First-principles data

## copper iridium oxide Cu2IrO5 in C2/c, monoclinic, (1 0 -1) slab
r2SCAN meta-GGA results
surface energy γ: 0.86 J/m^2

## beta-bismuth ferrite, V_Fe^{×} defect, Fe-rich regime
r2SCAN+U results
formation enthalpy: 5.78 eV